{"formula": "cubic Pt₄AlGa₃Ge₄", "sg": "#215", "xc": "PET-MAD-S 1.6 (machine-learned potential)", "modulus of rigidity (Hill average) [GPa]": 20.56, "Hill-averaged Young's modulus [GPa]": 58.18, "maximum zone-centre phonon frequency ω_max of the modelled cell [cm⁻¹]": 274.6, "alloy formation enthalpy from the F4̄3m parent compounds PtAlGe and PtGaGe [meV per atom]": 0.240, "ν_VRH": 0.415, "vL (polycrystal) [km/s]": 3.697}
{"formula": "tetragonal Sc₃Co₂Zn", "sg": "#123", "xc": "DFT-HSE06", "electronic density of states near the Fermi level (within about 0.4 eV) [states/eV per atom]": 0.431, "spin polarisation in the vicinity of the Fermi level [%]": 29.64, "maximum local spin moment [μB]": 1.598}